Calculated properties

crystal  space group  method  shear modulus of elasticity [GPa]  Young's modulus of elasticity [GPa]
Zr6CN  P-31c  DFT (r2SCAN)  58  152
Os3AlSi2  P4/mmm  DFT (r2SCAN)  126  330
RhIn3  P42/mnm  DFT (r2SCAN)  49  125
In5 S12 Y3  P21/m  DFT (r2SCAN)  27  70
HoAgBi2  P4/nmm  r2SCAN+rVV10  27  73
Fe3 Ga3 Mn2  C2/m  DFT (r2SCAN)  39  104
Bi15 Gd16 O48 P1  R3  DFT (r2SCAN)  33  85
La3B2N4  Immm  r2SCAN+rVV10  81  206